First-principles data

Formula; Case; Functional; Remark; Transition-state energy referenced to the reactants at infinite separation [eV]; ETS − EIS, with the adsorbed state as initial state (IS) [eV]
a-SiO2 with a surface OH coverage of 4.1 per nm²; "reaction Ru(dmbd)(CO)3 → Ru(dmbd)(CO)2* + CO (Ru(dmbd)(CO)3 = tricarbonyl(2,3-dimethylbutadiene)ruthenium) at a full inhibitor layer of butylphosphonic acid (bound by BuPO3H2 + OH* → PC4H10O3* + H2O; 3.4 per nm²), less one molecule per cell,, A = 1.45 nm² per cell"; rev-vdW-DF2//r2SCAN+rVV10; "not checked against measurements; from a constrained structure, not a true saddle; one patch of a glass that a learned potential made; the constraint may raise the top; the slab has a lower form; the true top may be higher"; 2.41; 3.13